{"formula": "Y2IrAg", "sg": "Fm-3m", "xc": "r²SCAN", "states at Fermi level with spin-orbit coupling [per eV per atom]": 0.52}
{"formula": "TaFe4Pt", "sg": "F-43m, #216", "xc": "r²SCAN", "states at Fermi level with spin-orbit coupling [per eV per atom]": 0.34, "cohesive energy with spin-orbit coupling [eV/atom]": 5.38}